Simulation summary

Q: What does hybrid DFT (HSE06) give for H1 N1 Zr1 (P4<sub>2</sub>22, no. 93) (remark: doubtful: it includes the strain energy of another functional's geometry)?
A: The formation energy is -1.01 eV/atom.